Calculated properties

1. AlN, Ta$_{\mathrm{Al}}$ center, charge +1, spin 1/2, about Cs symmetry, nucleus: Al with 4 N at 1.86 to 1.93 Å, 2.99 Å from the atom with the most spin, mean of 2 alike: HSE (remark: the isotropic part lacks core polarization) isotropic component of the aluminum-27 hyperfine interaction 7.40 MHz, ²⁷Al anisotropic hyperfine constant b (A∥ = a + 2b) 0.47 MHz
2. α-Al$_{2}$O$_{3}$, C$_{\mathrm{O}}$-C$_{\mathrm{O}}$ associate, charge +1, spin 1/2, about C1 symmetry, nucleus: Al with 5 O at 1.86 to 1.98 Å and 1 C at 2.04 Å, 2.04 Å from the atom with the most spin: HSE (remark: the isotropic part lacks core polarization) isotropic component of the aluminum-27 hyperfine interaction 68.8 MHz, ²⁷Al anisotropic hyperfine constant b (A∥ = a + 2b) 5.57 MHz